Calculated properties

a-SiO₂ with an OH site density of 4.1 sites/nm², bis(ethylbenzene)molybdenum adsorbed on a full inhibitor layer of bis(dimethylamino)dimethylsilane (bound by SiMe2(NMe2)2 + H* → SiC4H12N* + C2H7N; 2.1 per nm²), 1.45 nm² cell, gas at 10 Pa / transition-state theory on ωB97M-V//r2SCAN+rVV10 (remark: not checked against measurements; one patch of a glass that a learned potential made; the slab has a lower form; with estimated vibrations) / log10 of the equilibrium fractional coverage by the intact molecule, ignoring reactions (250 °C) -5.7
a-Al₂O₃ with an OH site density of 7.2 sites/nm², bis(tert-butylimido)bis(dimethylamido)molybdenum adsorbed on a full inhibitor layer of aniline (bound by aniline + OH* → C6H6N* + H2O; 4.5 per nm²), 1.11 nm² cell, gas at 10 Pa / transition-state theory on rev-vdW-DF2//r2SCAN+rVV10 (remark: not checked against measurements; crowded by its periodic images; one patch of a glass that a learned potential made; the slab has a lower form; with estimated vibrations) / log10 of the equilibrium fractional coverage by the intact molecule, ignoring reactions (250 °C) -9.7
bare W(110) slab, NH3 adsorbed on a full inhibitor layer of acetic acid (bound by AcOH → C2H3O2* + ½ H2; 7.4 per nm²), 1.48 nm² cell, gas at 10 Pa / transition-state theory on r2SCAN+rVV10 (remark: this method missed its lab check on layers' densities and losses) / log10 of the equilibrium fractional coverage by the intact molecule, ignoring reactions (250 °C) -7.8
bare Mo(110), 1-hexene adsorbed, 1.12 nm² cell, gas at 10 Pa / transition-state theory on rev-vdW-DF2//r2SCAN+rVV10 (remark: this method missed its lab check on desorption) / log10 of the equilibrium fractional coverage by the intact molecule, ignoring reactions (250 °C) 0.0
bare Ru(0001) slab, HfI4 adsorbed on a full inhibitor layer of ethanol (bound by EtOH → C2H5O* + ½ H2; 5.7 per nm²), less one molecule per cell,, 1.57 nm² cell, gas at 10 Pa / transition-state theory on r2SCAN+rVV10 (remark: not checked against measurements; it binds more strongly between the inhibitors; with estimated vibrations) / log10 of the equilibrium fractional coverage by the intact molecule, ignoring reactions (250 °C) -10.3
a-HfO₂ with an OH site density of 6.7 sites/nm², methoxo(methyl)bis(methylcyclopentadienyl)hafnium adsorbed on a full inhibitor layer of acetylacetone (enol) (bound by Hacac + OH* → C5H7O2* + H2O; 3.3 per nm²), 1.19 nm² cell, gas at 10 Pa / transition-state theory on ωB97M-V//r2SCAN+rVV10 (remark: not checked against measurements; one patch of a glass that a learned potential made; with estimated vibrations) / log10 of the equilibrium fractional coverage by the intact molecule, ignoring reactions (250 °C) -7.5
amorphous Si₃N₄ with surface densities of 4.3 NH₂ and 4.3 NH per nm², dimethylbis(methylcyclopentadienyl)hafnium adsorbed, 2.33 nm² cell, gas at 10 Pa / transition-state theory on rev-vdW-DF2//r2SCAN+rVV10 (remark: not checked against measurements; one patch of a glass that a learned potential made; the slab has a lower form) / log10 of the equilibrium fractional coverage by the intact molecule, ignoring reactions (250 °C) -7.6
bare Cu(111) slab, octylphosphonic acid adsorbed, 1.48 nm² cell, gas at 10 Pa / transition-state theory on rev-vdW-DF2//r2SCAN+rVV10 (remark: this method missed its lab check on desorption; crowded by its periodic images) / log10 of the equilibrium fractional coverage by the intact molecule, ignoring reactions (250 °C) -2.4
pristine TiN(100), tetrakis(dimethylamido)hafnium adsorbed on a full inhibitor layer of butylphosphonic acid (bound by BuPO3H2 → PC4H10O3* + ½ H2; 5.6 per nm²), less one molecule per cell,, 1.78 nm² cell, gas at 10 Pa / transition-state theory on r2SCAN+rVV10 (remark: not checked against measurements; with estimated vibrations) / log10 of the equilibrium fractional coverage by the intact molecule, ignoring reactions (250 °C) -10.4